Simulation summary

When Im-3m Fe(110) on P63/mmc Ru(0001), fit 3 is calculated with r2SCAN+rVV10, the work of separation per unit area is 5.53 J/m2, the d_min (film–substrate) is 2.49 angstrom and the CPD is -0.0604 eV.
When face-centered cubic Pt(100) grown on rhombohedral Ga3PO7(11-20) is calculated with r2SCAN+rVV10 (remark: this method failed a lab check: work of separation), the work of separation per unit area is 1.86 J/m2.
We ran r2SCAN+rVV10 on hexagonal BN(0001) grown on cubic SrCl2(111) and found that its work of separation per unit area is 0.214 J/m2, its d_min (film–substrate) is 3.24 angstrom and its interfacial dipole energy is -0.270 eV.
When orthorhombic MgB4(001) grown on TiO2(101) (P42/mnm), fit 3 is calculated with r2SCAN+rVV10, the work of separation per unit area is 2.48 J/m2, the d_min (film–substrate) is 1.44 angstrom and the interfacial dipole energy is -0.797 eV.
When F-43m YNiBi(110) on P21/c LaTaO4(001) is calculated with r2SCAN+rVV10, the work of separation per unit area is 1.14 J/m2, the d_min (film–substrate) is 2.18 angstrom and the interfacial dipole energy is 0.976 eV.
We ran r2SCAN with HSE06 band edges on the Au–CdS(000-1) interface (remark: this method failed a lab check: a barrier's change between two contacts on one III–V crystal; this method failed a lab check: a barrier's change between two nitrides or other such compounds on Si or Ge) and found that its n-type barrier height is 0.263 eV and its p-type barrier height is 1.90 eV. When Au on CdS is measured, the Schottky barrier for electrons is 0.8 eV (298 K, vacuum-cleaved surface, capacitance intercept).
When P3121 Te(10-10) on C2/m In2Ge2O7(110) is calculated with r2SCAN+rVV10 with HSE06 band edges, the valence band step from the substrate to the film is 3.71 eV and the conduction band step from the substrate to the film is 0.245 eV.
When monoclinic Zn3Mo2O9(001) grown on cubic Ge(111) is calculated with r2SCAN+rVV10, the work of separation per unit area is 1.24 J/m2, the d_min (film–substrate) is 1.85 angstrom and the interfacial dipole energy is -0.295 eV.